Compound & Symmetry & Case & Theory & Remark & Result \\
\hline
Cu$_5$Ta$_3$ & P$\bar{6}$m2 & - & SevenNet-0 (machine-learned potential) & - & single-crystal elastic constant C11 -40.24 GPa; single-crystal elastic constant C12 389.8 GPa; single-crystal elastic constant C13 122.7 GPa; single-crystal elastic constant C33 325.9 GPa; single-crystal elastic constant C44 7.97 GPa \\
PdCd3 & Pm-3m & - & PET-OMat-S (machine-learned potential) & - & single-crystal elastic constant C11 78.82 GPa; single-crystal elastic constant C12 80.21 GPa; single-crystal elastic constant C44 31.25 GPa \\
beta-Ti & - & at 2 GPa & MACE-MPA-0 (machine-learned potential) & - & single-crystal elastic constant C11 89.00 GPa; single-crystal elastic constant C12 110.0 GPa; single-crystal elastic constant C44 33.04 GPa \\
wurtzite AsGa & - & - & CHGNet 0.3.0 (machine-learned potential) & - & single-crystal elastic constant C11 25.78 GPa; single-crystal elastic constant C12 25.69 GPa; single-crystal elastic constant C13 32.23 GPa; single-crystal elastic constant C33 46.07 GPa; single-crystal elastic constant C44 -2.88 GPa \\
Ba2CuS3 & P-6 & - & PET-OMat-S (machine-learned potential) & - & single-crystal elastic constant C11 35.15 GPa; single-crystal elastic constant C12 45.82 GPa; single-crystal elastic constant C13 4.27 GPa; single-crystal elastic constant C33 60.19 GPa; single-crystal elastic constant C44 -3.12 GPa \\
BCCe & I4mm & - & PET-OMat-S (machine-learned potential) & - & single-crystal elastic constant C11 129.1 GPa; single-crystal elastic constant C12 64.35 GPa; single-crystal elastic constant C13 6.79 GPa; single-crystal elastic constant C33 322.9 GPa; single-crystal elastic constant C44 -7.93 GPa \\
HgTa$_3$ & Pm$\bar{3}$m & - & DFT-PBE & doubtful: the cell is unstable against strain in DFT & single-crystal elastic constant C11 151.5 GPa; single-crystal elastic constant C12 192.0 GPa; single-crystal elastic constant C44 77.49 GPa \\
body-centered cubic Ni & - & - & CHGNet 0.3.0 (machine-learned potential) & doubtful: the cell is unstable against strain in DFT & single-crystal elastic constant C11 143.1 GPa; single-crystal elastic constant C12 213.3 GPa; single-crystal elastic constant C44 114.5 GPa \\
AsGa$_3$N$_4$ & P3m1 & - & PET-OMat-S+D3(BJ) (machine-learned potential) & - & single-crystal elastic constant C11 250.5 GPa; single-crystal elastic constant C12 103.3 GPa; single-crystal elastic constant C13 65.54 GPa; single-crystal elastic constant C33 192.4 GPa; single-crystal elastic constant C44 -248.1 GPa \\
N$_2$SiZn & P$\bar{6}$m2 & - & PBE+D3(BJ) & doubtful: the cell is unstable against strain in DFT & single-crystal elastic constant C11 303.5 GPa; single-crystal elastic constant C12 365.4 GPa; single-crystal elastic constant C13 -0.60 GPa; single-crystal elastic constant C33 142.9 GPa; single-crystal elastic constant C44 7.43 GPa \\
Al$_2$GeO$_4$ & Fd$\bar{3}$m & - & DFT-PBEsol & doubtful: the cell is unstable against strain in DFT & single-crystal elastic constant C11 220.0 GPa; single-crystal elastic constant C12 147.7 GPa; single-crystal elastic constant C44 -50.06 GPa \\
AuCuFe$_2$Sb$_2$ & P$\bar{4}$m2 & - & MACE-MPA-0 (machine-learned potential) & - & single-crystal elastic constant C11 87.87 GPa; single-crystal elastic constant C12 106.3 GPa; single-crystal elastic constant C13 70.72 GPa; single-crystal elastic constant C33 154.7 GPa; single-crystal elastic constant C44 31.03 GPa \\
Ag$_2$CoRu & Fm$\bar{3}$m & - & SevenNet-l3i5 (machine-learned potential) & - & single-crystal elastic constant C11 117.4 GPa; single-crystal elastic constant C12 175.2 GPa; single-crystal elastic constant C44 102.1 GPa \\
Se$_4$SnZr & P$\bar{4}$m2 & - & PET-MAD-S 1.6 (machine-learned potential) & - & single-crystal elastic constant C11 61.68 GPa; single-crystal elastic constant C12 104.0 GPa; single-crystal elastic constant C13 37.39 GPa; single-crystal elastic constant C33 52.52 GPa; single-crystal elastic constant C44 -46.77 GPa \\
NiCuAl & I-4m2 & - & EAM (force field) & doubtful & single-crystal elastic constant C11 105.5 GPa; single-crystal elastic constant C12 112.9 GPa; single-crystal elastic constant C13 103.7 GPa; single-crystal elastic constant C33 114.8 GPa; single-crystal elastic constant C44 -3.36 GPa \\
K$_2$PPb$_2$Sb & P3m1 & lattice parameters set to K$_2$Sn$_2$PSb values & DFT-PBE & doubtful & single-crystal elastic constant C11 20.67 GPa; single-crystal elastic constant C12 46.23 GPa; single-crystal elastic constant C13 16.93 GPa; single-crystal elastic constant C33 29.72 GPa; single-crystal elastic constant C44 12.10 GPa \\
O$_4$SiZr & F$\bar{4}$3m & lattice parameters set to TiSiO$_4$ values & rigid-ion Morse (force field) & - & single-crystal elastic constant C11 205.6 GPa; single-crystal elastic constant C12 256.5 GPa; single-crystal elastic constant C44 -39.66 GPa \\
Hf$_2$InS$_3$ & P$\bar{3}$m1 & - & PET-OMat-S (machine-learned potential) & - & single-crystal elastic constant C11 108.1 GPa; single-crystal elastic constant C12 37.59 GPa; single-crystal elastic constant C13 15.39 GPa; single-crystal elastic constant C33 35.76 GPa; single-crystal elastic constant C44 -7.03 GPa \\
K$_2$Li$_2$NbO$_{12}$Ta$_3$ & R3 & - & SevenNet-0 (machine-learned potential) & - & single-crystal elastic constant C11 101.0 GPa; single-crystal elastic constant C12 78.11 GPa; single-crystal elastic constant C13 40.25 GPa; single-crystal elastic constant C33 195.1 GPa; single-crystal elastic constant C44 -309.9 GPa \\
Pb3HgS4 & R-3m & - & PET-OMat-S (machine-learned potential) & - & single-crystal elastic constant C11 -12.19 GPa; single-crystal elastic constant C12 135.8 GPa; single-crystal elastic constant C13 42.06 GPa; single-crystal elastic constant C33 76.69 GPa; single-crystal elastic constant C44 -99.88 GPa \\
MgSe$_2$Zn & R$\bar{3}$m & - & DFT-PBE & doubtful: the cell is unstable against strain in DFT & single-crystal elastic constant C11 103.9 GPa; single-crystal elastic constant C12 55.69 GPa; single-crystal elastic constant C13 37.00 GPa; single-crystal elastic constant C33 122.4 GPa; single-crystal elastic constant C44 12.78 GPa; Hill-averaged shear modulus G$_H$ 15.72 GPa \\
FeMnNi$_2$ & F$\bar{4}$3m & - & MACE-MPA-0 (machine-learned potential) & not the ground state & single-crystal elastic constant C11 146.3 GPa; single-crystal elastic constant C12 155.9 GPa; single-crystal elastic constant C44 133.5 GPa \\
FePt & Pm$\bar{3}$m & - & MACE-MPA-0 (machine-learned potential) & not the ground state & single-crystal elastic constant C11 85.87 GPa; single-crystal elastic constant C12 249.3 GPa; single-crystal elastic constant C44 105.4 GPa \\
C$_2$Zr$_3$ & P6$_3$/mmc & - & PET-MAD-S 1.6 (machine-learned potential) & - & single-crystal elastic constant C11 279.0 GPa; single-crystal elastic constant C12 59.59 GPa; single-crystal elastic constant C13 56.38 GPa; single-crystal elastic constant C33 293.2 GPa; single-crystal elastic constant C44 -32.17 GPa \\
NaO$_4$Re & I4$_1$/amd & - & MACE-MPA-0 (machine-learned potential) & - & single-crystal elastic constant C11 38.63 GPa; single-crystal elastic constant C12 8.52 GPa; single-crystal elastic constant C13 28.91 GPa; single-crystal elastic constant C33 44.60 GPa; single-crystal elastic constant C44 -22.65 GPa \\
Co$_2$TaTi & P4/mmm & - & EAM (force field) & not the ground state & single-crystal elastic constant C11 259.1 GPa; single-crystal elastic constant C12 45.55 GPa; single-crystal elastic constant C13 143.5 GPa; single-crystal elastic constant C33 204.6 GPa; single-crystal elastic constant C44 82.36 GPa \\
Li$_2$O & Pn$\bar{3}$m & - & rev-vdW-DF2 & doubtful: the cell is unstable against strain in DFT & single-crystal elastic constant C11 45.42 GPa; single-crystal elastic constant C12 54.48 GPa; single-crystal elastic constant C44 31.25 GPa \\
LiTlSnAs2 & P-4m2 & - & MACE-MPA-0 (machine-learned potential) & - & single-crystal elastic constant C11 22.02 GPa; single-crystal elastic constant C12 19.69 GPa; single-crystal elastic constant C13 21.55 GPa; single-crystal elastic constant C33 46.38 GPa; single-crystal elastic constant C44 -2.92 GPa \\
Bi$_2$Pt$_3$ & P$\bar{3}$m1 & - & PET-OMAD-S (machine-learned potential) & - & single-crystal elastic constant C11 147.2 GPa; single-crystal elastic constant C12 128.0 GPa; single-crystal elastic constant C13 69.77 GPa; single-crystal elastic constant C33 89.63 GPa; single-crystal elastic constant C44 26.74 GPa \\
AlAuLiPb & F$\bar{4}$3m & - & PET-OMat-S (machine-learned potential) & - & single-crystal elastic constant C11 27.92 GPa; single-crystal elastic constant C12 50.06 GPa; single-crystal elastic constant C44 -15.86 GPa \\
Ag$_3$Ta & Pm$\bar{3}$m & - & PET-OMAD-S (machine-learned potential) & - & single-crystal elastic constant C11 141.5 GPa; single-crystal elastic constant C12 156.1 GPa; single-crystal elastic constant C44 39.24 GPa \\
Li2SbBiO6 & R3 & - & MACE-MPA-0 (machine-learned potential) & - & single-crystal elastic constant C11 176.9 GPa; single-crystal elastic constant C12 79.50 GPa; single-crystal elastic constant C13 12.84 GPa; single-crystal elastic constant C33 87.84 GPa; single-crystal elastic constant C44 2.92 GPa \\